Computed values

Formula & Symmetry & System & Functional & Remark & Formation energy [eV/atom] \\
\hline
Pd2Al & P63/mmc & - & MACE-MPA-0 (machine-learned potential) & - & -0.78 \\
CsKTl$_2$Se$_4$ & I422 & I422 order with 33% unlike pairs & HSE06 hybrid DFT & - & -0.74 \\
ordered ZnP$_{0.5}$As$_{1.5}$ & Cmc2$_1$ & - & vdW-DF3-opt2 & doubtful: it includes the strain energy of another functional's geometry & -0.03 \\
HfZrSe$_3$Te & Pm & - & DFT-LDA & doubtful: it includes the strain energy of another functional's geometry & -1.20 \\
Sn$_3$Ge$_2$Si$_7$ & P3m1 & - & HSE06 hybrid DFT & doubtful: it includes the strain energy of another functional's geometry & 0.13 \\
AgNiS$_2$ & P6$_3$/mmc & - & DFT-LDA & doubtful: it includes the strain energy of another functional's geometry & -0.33 \\
PbCdSn2Te4 & Imma & - & mBEEF & doubtful: it includes the strain energy of another functional's geometry & -0.29 \\
RuFeP$_2$ & P2$_1$/m & - & r2SCAN meta-GGA & doubtful: it includes the strain energy of another functional's geometry & -0.50 \\
Co$_3$Cu$_5$ & Pmm2 & - & DFT (PBEsol) & - & 0.09 \\
Nb3B4 & Immm & - & optB86b-vdW & - & -0.78 \\
VGeO$_4$ & I$\bar{4}$ & - & r2SCAN meta-GGA & - & -2.07 \\
Ti6PdSn & P3 & - & BEEF-vdW & doubtful: it includes the strain energy of another functional's geometry & -0.30 \\
Mg$_2$YBiO$_6$ & R3 & - & RPA@r2SCAN & - & -2.53 \\
MgAg2MoSe4 & I-4 & - & r2SCAN meta-GGA & not the ground state & -0.47 \\
MnCr$_2$PbSe$_6$ & R3 & - & TM & doubtful: it includes the strain energy of another functional's geometry & -0.42 \\
ZrMnPt2 & P4/mmm & - & WC & - & -0.74 \\
Hf$_2$IrSi$_2$ & C2/m & - & MACE-MPA-0 (machine-learned potential) & - & -0.95 \\
Na$_2$LaSbSe$_4$ & P2/m & - & WC & doubtful: it includes the strain energy of another functional's geometry & -1.23 \\
SrLiSeF & P4/nmm & - & RPA@r2SCAN & doubtful: it includes the strain energy of another functional's geometry & -2.72 \\
Ga$_2$Si$_2$S$_7$ & C2/m & - & SevenNet-0 (machine-learned potential) & - & -0.42 \\
LaPtGaN & P4/nmm & - & r2SCAN meta-GGA & - & -1.18 \\
TiNi$_4$Au & F$\bar{4}$3m & - & WC & doubtful: it includes the strain energy of another functional's geometry & -0.32 \\
Ir$_4$Zn$_3$Sn & I4/mmm & - & DFT-LDA & - & -0.17 \\
CuV$_2$S$_6$ & C2/m & - & rev-vdW-DF2 & - & -0.64 \\